Computed values

Formula & Functional & Remark & Result \\
\hline
one Br atom on free-standing graphene with a single C vacancy whose 3 rim atoms are replaced by N & RPBE-D3(0) on r²SCAN+rVV10 geometries & r2SCAN+rVV10 missed the one such barrier measured; bonds of the sheet break open; the atom probably desorbs more easily than it passes; partly strain, at r2SCAN+rVV10's lattice constant & barrier to cross the sheet from the site where it first adsorbs 6.25 eV; penetration barrier relative to the lowest-energy binding site 6.26 eV \\
free-standing defect-free graphene with one In adatom, at 6% biaxial tensile strain & r²SCAN+rVV10 & not checked against measurements & activation energy for penetration of the sheet from the site where it lands 8.93 eV \\
one rhenium atom on an unsupported 1H-MoTe$_{2}$ monolayer with a pair of tellurium vacancies stacked directly above one another in the two faces & HSE06+rVV10 on r²SCAN+rVV10 geometries & not checked against measurements; the path didn't fully converge; may not be converged; leaving the opening costs more & activation energy for penetration of the sheet from the site where it lands 0.53 eV \\
one Mn atom on free-standing monolayer InSe with one Se vacancy in the upper face & RPBE on r²SCAN+rVV10 geometries & not checked against measurements; a trap on the path costs more to leave; from below, a trap on the path costs more to leave; assumes that the spin changes freely; leaving the opening costs more & top-to-bottom penetration barrier (E$_{b}$) from the as-landed adsorbed state 0.80 eV; activation energy for passing through the sheet from below, starting from the landing site 0.22 eV \\
one Nb atom on a free-standing InSe monolayer missing one Se atom from its upper face & rev-vdW-DF2 on r²SCAN+rVV10 geometries & not checked against measurements; a trap on the path costs more to leave; from below, a trap on the path costs more to leave; the highest hop lies on one face, not in the crossing; assumes that the spin changes freely & top-to-bottom penetration barrier (E$_{b}$) from the as-landed adsorbed state 1.11 eV; activation energy for passing through the sheet from below, starting from the landing site 0.07 eV \\